Computed values

## GaFe₃N [Pm3̄m]
PBEsol results
Poisson's ratio (Voigt–Reuss–Hill average): 0.268
speed of sound (longitudinal, polycrystalline): 7.589 km/s
shear sound speed (polycrystalline): 4.271 km/s
Debye temperature from elastic constants: 656.9 K

## ZrSrO₃ [Pm3̄m], at 12 GPa
PBE results
Poisson's ratio (Voigt–Reuss–Hill average): 0.281
speed of sound (longitudinal, polycrystalline): 7.846 km/s
shear sound speed (polycrystalline): 4.330 km/s
Debye temperature from elastic constants: 602.2 K
lab value: ZrSrO3 (Pnma) at ambient pressure: Poisson's ratio 0.25

## NiAs₂ [Pa3̄], on the lattice of PtAs2
PBE results
Poisson's ratio (Voigt–Reuss–Hill average): 0.209
speed of sound (longitudinal, polycrystalline): 4.206 km/s
shear sound speed (polycrystalline): 2.550 km/s
Debye temperature from elastic constants: 317.1 K

## SnSrO₃ [Pm3̄m], on the lattice of BaSnO3
LDA results
Poisson's ratio (Voigt–Reuss–Hill average): 0.231
speed of sound (longitudinal, polycrystalline): 6.369 km/s
shear sound speed (polycrystalline): 3.769 km/s
Debye temperature from elastic constants: 521.0 K

## zinc-blende SiGe [F4̄3m]
LDA results
Poisson's ratio (Voigt–Reuss–Hill average): 0.207
hardness (Vickers, empirical estimate): 9.435 GPa
speed of sound (longitudinal, polycrystalline): 6.453 km/s
shear sound speed (polycrystalline): 3.922 km/s
Debye temperature from elastic constants: 470.7 K

## Pb₄C₃Ge [P4̄3m]
PBE results
Poisson's ratio (Voigt–Reuss–Hill average): 0.279
speed of sound (longitudinal, polycrystalline): 3.462 km/s
shear sound speed (polycrystalline): 1.916 km/s
Debye temperature from elastic constants: 225.1 K

## Cs₂Te [Fm3̄m]
r²SCAN+D4 results
Poisson's ratio (Voigt–Reuss–Hill average): 0.355
speed of sound (longitudinal, polycrystalline): 2.185 km/s
shear sound speed (polycrystalline): 1.036 km/s
Debye temperature from elastic constants: 88.92 K

## rock-salt HfC [Fm-3m]
r2SCAN results
Poisson's ratio (Voigt–Reuss–Hill average): 0.189
speed of sound (longitudinal, polycrystalline): 6.388 km/s
shear sound speed (polycrystalline): 3.958 km/s
Debye temperature from elastic constants: 560.8 K
lab value: Poisson's ratio 0.18 (cubic), Debye temperature 549 K (NaCl type, calorimetric)

## spinel CdIn2Se4 [Fd-3m]
r2SCAN results
Poisson's ratio (Voigt–Reuss–Hill average): 0.361
speed of sound (longitudinal, polycrystalline): 3.834 km/s
shear sound speed (polycrystalline): 1.790 km/s
Debye temperature from elastic constants: 200.5 K

## cubic LaAlO3 [Pm-3m], on the lattice of YAlO3
PBE results
Poisson's ratio (Voigt–Reuss–Hill average): 0.244
speed of sound (longitudinal, polycrystalline): 8.355 km/s
shear sound speed (polycrystalline): 4.859 km/s
Debye temperature from elastic constants: 739.1 K

## HgMg₃ [Pm3̄m]
PBEsol results
Poisson's ratio (Voigt–Reuss–Hill average): 0.318
speed of sound (longitudinal, polycrystalline): 3.642 km/s
shear sound speed (polycrystalline): 1.883 km/s
Debye temperature from elastic constants: 228.8 K

## half-Heusler BiNiY
BLYP results
Poisson's ratio (Voigt–Reuss–Hill average): 0.270
speed of sound (longitudinal, polycrystalline): 4.030 km/s
shear sound speed (polycrystalline): 2.262 km/s
Debye temperature from elastic constants: 261.1 K

## κ-carbide AlCo₃C, on the lattice of Co3ZnC
PBE results
Poisson's ratio (Voigt–Reuss–Hill average): 0.285
speed of sound (longitudinal, polycrystalline): 7.339 km/s
shear sound speed (polycrystalline): 4.021 km/s
Debye temperature from elastic constants: 611.4 K

## CdNa₆I₈ [Fm3̄m]
PBEsol results
Poisson's ratio (Voigt–Reuss–Hill average): 0.264
speed of sound (longitudinal, polycrystalline): 2.476 km/s
shear sound speed (polycrystalline): 1.402 km/s
Debye temperature from elastic constants: 142.5 K

## rock-salt ScN
WC results
Poisson's ratio (Voigt–Reuss–Hill average): 0.188
speed of sound (longitudinal, polycrystalline): 10.00 km/s
shear sound speed (polycrystalline): 6.203 km/s
Debye temperature from elastic constants: 909.6 K
lab value: Debye temperature 721 K

## cubic perovskite MoPbO₃
PBEsol results
Poisson's ratio (Voigt–Reuss–Hill average): 0.377
speed of sound (longitudinal, polycrystalline): 5.515 km/s
shear sound speed (polycrystalline): 2.454 km/s
Debye temperature from elastic constants: 354.6 K